| crystal | space group | method | result |
|---|---|---|---|
| Ba2SrZn6 | P6/mmm | r2SCAN | bulk modulus 34 GPa |
| MnPt6In | P4/mmm | r2SCAN | average volume per atom 15.6 Å³ per atom |
| RbF·H2O | Pnma | r2SCAN | valence-band separation E_v1 − E_v2 0.00 eV |
| LaPd2Al4 | Pnma | r2SCAN | electric field gradient V_zz at La 4.25 ×10²¹ V/m²; La quadrupolar asymmetry parameter η_Q 0.61; abs(C_Q) for La 21.2 MHz; highest La NQR frequency 4.36 MHz |
| RbCdNpTe3 | P21/m | r²SCAN+rVV10 | density of states effective mass for electrons 0.60 m_0; 300 K effective density of conduction-band states N_C 1.2e+19 cm^-3; energy separation to the next conduction band of the same spin 0.14 eV; energy offset to the CBM of the other spin channel 0.26 eV; valence-band hole effective mass 0.80 m_0; m_h* (DOS) 2.6 m_0 |
| MgZrRuRh | P4mm | r2SCAN | dip position in the reflection spectrum 480 nm; reflectivity at the bottom of the spectral dip 45 % |
| NaV2O5 | Pmmn | r²SCAN+U | magnetic transition temperature (MFA) 492 K; Weiss temperature 427 K |
| Ba2Ru3O8 | C2/m | r2SCAN | average volume per atom 15.0 Å³ per atom |
| HfTi5Ga6 | Immm | r2SCAN | theoretical energy gap including spin-orbit interaction 0.00 eV |
| Ca2ZrTiO6 | P21/c | r2SCAN | electron effective mass along the b axis 1.2 m_0; m_e* (⊥ ab) 1.2 m_0; electron effective mass along the a axis 1.3 m_0 |
| Na5InCl6 | C2/m | r²SCAN+SOC | hole-band spin splitting 0.00 meV; linear spin-splitting coefficient for holes 0.00 eV Å; conduction-band spin splitting 0.00 meV; CB spin-splitting coefficient α 0.00 eV Å |
| KSmP2S7 | P2_1/c | r2SCAN | electron occupation of the 3p subshell per potassium atom 6.0; occupied K 3p band center relative to the valence band maximum -12.87 eV; electron occupation of the 5d subshell per samarium atom 1.8; electron occupation of the 3p subshell per phosphorus atom 2.8; electron occupation of the 3p subshell per sulfur atom 4.6; occupied S 3p band center relative to the valence band maximum -2.07 eV |
| NbW2Mo | Immm | r2SCAN | bulk modulus 271 GPa |
| Pd5AgBi2 | I4/mmm | r2SCAN | theoretical E_g 0.00 eV |
| Cu2MgInS4 | I-42m | r2SCAN | bulk modulus B 70.1 GPa |
| BaCoV2O8 | P-3 | r²SCAN+U | valence-band hole effective mass within the ab plane 5.1 m_0; c-axis hole mass m_h,c 7.8 m_0 |
| Sc2Cu2In | P4/mbm | r2SCAN | ε_2^inter(3 eV) 9.3; ε_2^inter(5 eV) 8.2 |
| GdNiZn | P-62m | r2SCAN | abs(C_Q) for Zn 5.14 MHz; highest Zn NQR frequency 1.38 MHz |
| Y2IrTe | R-3m | r²SCAN+rVV10 | bulk modulus 78 GPa |
| Cs2Ag2PdBr6 | C2/m | r²SCAN+rVV10 | electron occupation of the 4p subshell per bromine atom 5.5; occupied Br 4p band center relative to the valence band maximum -2.09 eV |
| InBi | F-43m | r²SCAN+rVV10 | density of states at the Fermi level 0.022 per eV per atom |
| NiRuRh | Imm2 | r2SCAN | ρλ product along the least favorable axis 8.12 ×10⁻¹⁶ Ω m² |
| Y2Cr3O12 | Fddd | r²SCAN+SOC | hole-band spin splitting 0.00 meV; linear spin-splitting coefficient for holes 0.00 eV Å; conduction-band spin splitting 0.00 meV; CB spin-splitting coefficient α 0.00 eV Å |
| LaPdZn2 | Cmcm | r2SCAN | width of the photon-energy range with hyperbolic dispersion 0.00 eV; average interband dielectric loss factor ε″ over the 800–2500 nm band 34 |
| Ca2PtSn3 | Fmmm | r2SCAN | real part of the relative permittivity at 633 nm 3.2; imaginary part of the dielectric function at 633 nm 25 |
| ZnMnTe2 | P-4m2 | r²SCAN+rVV10 shifted to the HSE06 gap | refractive index in the long-wavelength limit 2.64; high-frequency dielectric constant 6.97; n at 589 nm 2.90; optical birefringence (λ → ∞) 0.017; optical anisotropy Δn (589 nm) 0.039; photon energy hν at the 1 per micron onset of direct absorption 2.65 eV |
| CuPaSn2S5 | Cmc2_1 | r²SCAN+rVV10 | electron occupation of the 3d subshell per copper atom 9.6; occupied Cu 3d band center relative to the valence band maximum -2.32 eV; electron occupation of the 6d subshell per protactinium atom 2.8; electron occupation of the 5f subshell per protactinium atom 1.7; occupied Pa 5f band center relative to the valence band maximum -2.24 eV; electron occupation of the 5s subshell per tin atom 1.8 |
| monoclinic TlGaS2 | - | r²SCAN+rVV10 | electron occupation of the 3p subshell per sulfur atom 4.6; occupied S 3p band center relative to the valence band maximum -2.50 eV |
| CaLaTi2O6 | P2 | r²SCAN+U shifted to the HSE06 gap | theoretical E_onset − E_g 0.23 eV; photon energy hν at the 10 per micron onset of direct absorption 1.22 eV; ideal PCE at 0.5 μm absorber thickness (direct transitions only) 23.2 % |
| RbAgMoCl6 | P312 | r²SCAN+U+rVV10 | opposite-spin valence band edge below the VBM 0.20 eV; spin splitting between the conduction band edges 1.74 eV |
| ScCr4Al8 | I4/mmm | r2SCAN | shear elastic modulus 84.1 GPa; Young's modulus 196 GPa; Poisson's ratio ν 0.17; density 3.80 g/cm3; bulk modulus B 97.7 GPa; universal anisotropy factor A_U 0.08 |
| Sr2BiS4 | Pbam | r²SCAN+rVV10 | electric field gradient V_zz at Sr -3.60 ×10²¹ V/m²; Sr quadrupolar asymmetry parameter η_Q 0.98; abs(C_Q) for Sr 26.5 MHz; highest Sr NQR frequency 4.06 MHz; electric field gradient V_zz at Bi -23.9 ×10²¹ V/m²; Bi quadrupolar asymmetry parameter η_Q 0.09 |